Calculated properties

Formula	Space group	Theory	Result
SrSiF6	R-3m	DFT (r2SCAN)	computed band gap Eg 8.7 eV
TlGaSb2O8	Imm2	r2SCAN+rVV10	shear modulus μ 64 GPa; Young modulus 174 GPa
TiCu2	Cmcm	DFT (r2SCAN)	theoretical density 7.38 g/cm3; ΔE vs. competing phases -9 meV per atom; atomization energy per atom 4.29 eV atom⁻¹; DOS at the Fermi level 0.30 per eV per atom
CrWCl6	P312	DFT (r2SCAN)	r²SCAN magnetocrystalline anisotropy field 18.7 T; hardness parameter κ calculated with r2SCAN 5.20; theoretical maximum energy product (r2SCAN) 24 kJ/m³; r²SCAN-calculated μ_0M_s 0.34 T
Na2CuTaSe4	Pma2	hybrid DFT (HSE06)	E_f -0.9 eV atom⁻¹
CsFeSiO4	P6_3	r2SCAN+U+rVV10	E_f -2.4 eV atom⁻¹
NaUN2	R-3m	DFT-PBE	theoretical density 7.86 g/cm3; ΔE vs. competing phases -5 meV per atom; atomization energy per atom 5.48 eV atom⁻¹; DOS at the Fermi level 0.94 per eV per atom
RbBa2CuC6	P-6m2	hybrid DFT (HSE06)	total magnetic moment per atom 0.0 μ_B/atom